## Mg₂SnSiN₄ (110) in I-42m
r2SCAN meta-GGA results
remark: may be polar
surface energy: 2.30 J m-2